At the r²SCAN level, YIn4N5 (No. 119) shows an atomic volume of 16.1 Å³ per atom.
According to GGA-PBEsol, Ba2SrTl2AsP3 (No. 8) (cell parameters taken from Ba2SrIn2AsP3) has a calculated bandgap of 0.00 eV.